We ran r2SCAN+rVV10 on lanthanum- and titanium-doped Pca2_1 Hf0.5Zr0.5O2 with the two dopants on 12.5% and 6.25% of the cation sites respectively and 3.12% of the O sites vacant for charge compensation (stress-free, one quasi-random Hf13Zr13La4Ti2O62 cell, single domain, axis 1 the long one and 3 along the polarization as counted from fluorite) (remark: functionals disagree widely) and found that its clamped-ion piezoelectric constant e33 is 0.45 C/m² and its internal-strain part of the piezoelectric constant e33 is -0.50 C/m².

When polar orthorhombic (Pca21) HfO2 with Y on 3.12% of the cation sites and F on 1.56% of the anion sites (stress-free, one quasi-random Hf31YO63F cell, single domain, axis 1 the long one and 3 along the polarization as counted from fluorite) is calculated with r2SCAN+rVV10, the clamped-ion piezoelectric constant e33 is 0.60 C/m², the internal-strain part of the piezoelectric constant e33 is -1.98 C/m² and the clamped-ion elastic constant C33 is 448 GPa.